crystal  symmetry  system  method  result
monoclinic HfPtSe₄  P2/m  (100) in-plane biaxial strain of +3%  PBE+D3(BJ)  largest Hf–ligand distance in the first coordination shell 2.696 Å; strain along the (100) plane normal -3.043 %
orthorhombic MnMo  Cmmm  uniaxially strained by +1% along [100]  PBEsol  DOS near EF (about ±0.2 eV) 0.987 states/eV per atom; Fermi velocity averaged over the Fermi surface 4.282 10⁵ m/s; spin polarisation near the Fermi level 38.09 %; largest atomic spin magnetic moment 1.554 μB; E(ε) − E(0) 0.702 meV per atom; axial stress under uniaxial loading (tensile positive) 1.651 GPa